Al2 Fe5 in R3̄m
functional: EAM (force field)
Hill shear modulus: 70.04 GPa
Hill-averaged Young's modulus: 180.5 GPa
elastic stiffness coefficient c11: 244.0 GPa
elastic stiffness coefficient c12: 98.19 GPa
elastic stiffness coefficient c13: 82.52 GPa
elastic stiffness coefficient c33: 267.3 GPa

Hf2 Pt2 S3 Se5 in P3m1
functional: PET-MAD-S 1.6+D3(BJ) (machine-learned potential)
Hill shear modulus: 26.72 GPa
Hill-averaged Young's modulus: 65.54 GPa
elastic stiffness coefficient c11: 128.8 GPa
elastic stiffness coefficient c12: 31.37 GPa
elastic stiffness coefficient c13: 14.70 GPa
elastic stiffness coefficient c33: 40.54 GPa